Simulation summary

| Crystal | Case | Theory | Remark | Segregation energy from the same sort of site in bulk NiSi (negative if bound) at the most stable site [eV] |
|---|---|---|---|---|
| P-for-Si substitution at the (011) twin boundary of MnP-structure NiSi | 1.51 at/nm² of solute | RPBE | not checked against measurements | -0.09 |